Calculated properties

We ran SevenNet-0 (machine-learned potential) on Co₂Ni₃Ag [P4/mmm] ((001)-plane biaxial strain: -1.5%) (remark: without LO-TO splitting) and found that its highest phonon wavenumber at q = 0 (without LO–TO splitting) is 272 1/cm.
We ran PET-OMAD-S (machine-learned potential) on CdHg₂Zn₂S₅ [Imm2] (remark: without LO-TO splitting) and found that its highest phonon wavenumber at q = 0 (without LO–TO splitting) is 303 1/cm.
When K₂AlInO₄ [P2/m] is calculated with DFT-PBEsol (remark: without LO-TO splitting), the highest phonon wavenumber at q = 0 (without LO–TO splitting) is 544 1/cm.
When NaAlPH [P6₃mc] is calculated with DFT-r2SCAN (remark: without LO-TO splitting), the highest phonon wavenumber at q = 0 (without LO–TO splitting) is 1671 1/cm.
When BaY₂O₄ [Fd3̄m] is calculated with HISS+SOC (remark: without LO-TO splitting), the highest phonon wavenumber at q = 0 (without LO–TO splitting) is 586 1/cm.
When Ta₂Co [I4/mcm] is calculated with EAM (force field) (remark: without LO-TO splitting), the highest phonon wavenumber at q = 0 (without LO–TO splitting) is 304 1/cm.
We ran HSE06+D3(BJ) on CuF₃ [C2/m] (remark: without LO-TO splitting) and found that its highest phonon wavenumber at q = 0 (without LO–TO splitting) is 528 1/cm.
We ran DFT-PBEsol on hcp Ni [P63/mmc] (remark: without LO-TO splitting) and found that its highest phonon wavenumber at q = 0 (without LO–TO splitting) is 307 1/cm.
We ran DFT-r2SCAN on In₂Ga₂NSb₃ [P3m1] ([112̄0], [0001] shear strain component = +3.6%) (remark: without LO-TO splitting) and found that its highest phonon wavenumber at q = 0 (without LO–TO splitting) is 508 1/cm.
When Cd₄Hg₂S₃TeSe₂ [Cm] is calculated with Stillinger-Weber (force field) (remark: without LO-TO splitting), the highest phonon wavenumber at q = 0 (without LO–TO splitting) is 350 1/cm.
When Cu₃VSe₃Te [R3m] is calculated with PET-OMAD-S+D3(BJ) (machine-learned potential) (remark: without LO-TO splitting), the highest phonon wavenumber at q = 0 (without LO–TO splitting) is 337 1/cm.
We ran DFT-r2SCAN on PdAuIn₂ [P3̄m1] ((0001)-plane biaxial strain: +1.5%) (remark: without LO-TO splitting) and found that its highest phonon wavenumber at q = 0 (without LO–TO splitting) is 197 1/cm.
We ran DFT-HSE06 on In₅Al₃N₈ [Cm] (remark: without LO-TO splitting) and found that its highest phonon wavenumber at q = 0 (without LO–TO splitting) is 739 1/cm.
When Ag2PbSeTe2 [Cmc21] is calculated with PET-MAD-S 1.6 (machine-learned potential) (remark: without LO-TO splitting), the highest phonon wavenumber at q = 0 (without LO–TO splitting) is 151 1/cm.
We ran DFT-PBEsol on TaSi₂ [Fddd] ([100], [001] shear strain component = +6.75%) (remark: without LO-TO splitting) and found that its highest phonon wavenumber at q = 0 (without LO–TO splitting) is 438 1/cm.
We ran DFT-PBEsol on Ti2GaN [R3m] (remark: without LO-TO splitting) and found that its highest phonon wavenumber at q = 0 (without LO–TO splitting) is 616 1/cm.
When TaVGa₂ [Amm2] (+1.6% (001) biaxial strain, out-of-plane dimension fixed) is calculated with DFT-PBEsol (remark: without LO-TO splitting), the highest phonon wavenumber at q = 0 (without LO–TO splitting) is 295 1/cm.
When CsPbI₃ [R3̄c] is calculated with DFT-r2SCAN (remark: without LO-TO splitting), the highest phonon wavenumber at q = 0 (without LO–TO splitting) is 116 1/cm.
When SrPdPt₂O₆ [Cmmm] ((100)-plane biaxial strain: +3%) is calculated with DFT-HSE06 (remark: without LO-TO splitting), the highest phonon wavenumber at q = 0 (without LO–TO splitting) is 713 1/cm.
When TaWMo₂S₈ [P3m1] ((0001)-plane biaxial strain: +0.5%) is calculated with rVV10 (remark: without LO-TO splitting), the highest phonon wavenumber at q = 0 (without LO–TO splitting) is 432 1/cm.
We ran SevenNet-0 (machine-learned potential) on VNbMoP₃ [R3] ((0001)-plane biaxial strain: -0.8%) (remark: without LO-TO splitting) and found that its highest phonon wavenumber at q = 0 (without LO–TO splitting) is 329 1/cm.
We ran DFT-PBEsol on AgInSn₂ [P4/mmm] ([100], [001] shear strain component = +2.25%) (remark: without LO-TO splitting) and found that its highest phonon wavenumber at q = 0 (without LO–TO splitting) is 113 1/cm.
We ran DFT-PBEsol on LaInO3 [P63/mmc] (remark: without LO-TO splitting) and found that its highest phonon wavenumber at q = 0 (without LO–TO splitting) is 619 1/cm.
When KTlInTaSe₄ [I222] is calculated with DFT-PBEsol (remark: without LO-TO splitting), the highest phonon wavenumber at q = 0 (without LO–TO splitting) is 274 1/cm.